Simulation summary

Formula  Symmetry  Case  Theory  Remark  Result
Ta4ZrVN6  P-6, no. 174  -  PBEsol  without LO-TO splitting  highest phonon wavenumber at q = 0 (without LO–TO splitting) 703 1/cm
ordered InP0.8Sb0.2  Imm2, no. 44  -3.6% (100) biaxial strain  HISS+SOC  -  calculated direct band gap 1.414 eV; strain energy E_s 31.15 meV/atom; mean in-plane stress σ_∥ (positive = tensile) -5.255 GPa
ordered Ba0.5Ca0.5Ge2Se5  P1, no. 1  -  HSE06  -  calculated E_g 1.15 eV
HgMoO4  C2/c, no. 15  -2.4% (100) biaxial strain  r²SCAN  -  ε_⊥ (normal to the (100) plane) 1.763 %